Simulation summary

| Crystal | Space group | System | Theory | Remark | log10 of the vacancy concentration per host atom required to trap 50% of the H at 100 °C | log10 of the vacancy concentration per host atom required to trap 50% of the H at 400 °C | log10 of the vacancy concentration per host atom required to trap 50% of the H at 800 °C |
|---|---|---|---|---|---|---|---|
| titanium carbosilicide | P6₃/mmc | H at a vacancy trap on the Si sublattice | r2SCAN+rVV10 on rescaled r2SCAN geometries | not checked against measurements | -16.7 | -9.3 | -5.9 |